Calculated properties

crystal  space group  method  remark  ΔH_f [eV per atom]
Ti4Ru  I4/m, tetragonal  r²SCAN+SOC  doubtful: it includes the strain energy of another functional's geometry  -0.34
TlAlPAs  Cm, monoclinic  r²SCAN  -  -0.27
InGa5P3Sb3  P3m1, trigonal  MACE-MPA-0 (machine-learned potential)  -  -0.17
MgHgZnSe3  Pmm2, orthorhombic  TM  doubtful: it includes the strain energy of another functional's geometry  -0.64
Ti3Zn2Ga  P4/mmm  PET-OMat-S (machine-learned potential)  -  -0.30
Cd3Be3Se4Te2  P3m1  TM  -  -0.41
Mg2PbGeAs4  I-4, tetragonal  HSE  -  -0.29
inverse spinel magnesium orthostannate  Imma, orthorhombic  r²SCAN  -  -2.50